Simulation summary

strained cells' levels (r2SCAN, without spin-orbit coupling) run on α-germanium(II) sulfide finished: holes' deformation potential = 2.0 eV
r2SCAN+rVV10 run on trigonal Tl4As2O7 (P-3m1, trigonal) finished: calculated least direct gap = 2.93 eV
r²SCAN run on tetragonal HfCuGe2 (P4/nmm, tetragonal) finished: volume = 16.1 Å³ per atom
r2SCANh run on CsAg(NO3)2 (C2/m) finished: electronic permittivity = 2.51, lowest optical vibration at Γ = 28 cm⁻¹, highest vibration at Γ, with the longitudinal shift = 1554 cm⁻¹
G0W0 with spin-orbit coupling run on β-Sr2SiO4 (P21/c) finished: calculated band gap = 7.50 eV
r²SCAN run on orthorhombic Sc3CO2 (Immm, orthorhombic) finished: product of λ and the phonons' mean square energy in r2SCAN = 684 meV², logarithmic mean energy of the phonons that couple in r2SCAN = 44.3 meV
r²SCAN run on half-Heusler LiAlSi finished: density = 1.99 g/cm³, energy above competing phases = -102 meV/atom, cohesive energy = 3.53 eV/atom
Boltzmann equation in PET-OMat, on a structure that the potential relaxed and DFT didn't run on monoclinic CaLa2CoO6 (P21/c, monoclinic), temperature: 300 (remark: without scattering by spins) finished: mean lattice thermal conductivity at 300 K by the Boltzmann equation in a learned potential = 2.63 W/(m K), lattice thermal conductivity in its best direction at 300 K by the Boltzmann equation in a learned potential = 2.93 W/(m K), lattice thermal conductivity in its worst direction at 300 K by the Boltzmann equation in a learned potential = 2.45 W/(m K), ratio of the best direction's lattice thermal conductivity to the worst's at 300 K by the Boltzmann equation in a learned potential = 1.20, mean lattice thermal conductivity with one isotope of each element at 300 K by the Boltzmann equation in a learned potential = 2.63 W/(m K), lattice thermal conductivity along a at 300 K by the Boltzmann equation in a learned potential = 2.91 W/(m K)